First-principles data

[LDA+SOC] AlB2-type Al2Th: density of states N(E) averaged over approximately EF ± 0.2 eV = 0.216 states/eV per atom, average electron speed at the Fermi level = 4.037 10⁵ m/s, Hill-averaged shear modulus GH = 64.02 GPa, Young's modulus (Voigt–Reuss–Hill average) = 156.9 GPa, single-crystal elastic constant C11 = 198.4 GPa, single-crystal elastic constant C12 = 52.54 GPa
[WC] sphalerite-type CdTe, under biaxial strain of -3% in the (001) plane, other dimensions fixed: calculated band-gap energy = 0.8 eV; vs measured: unstrained CdTe (F-43m): band gap 1.45 eV (298 K)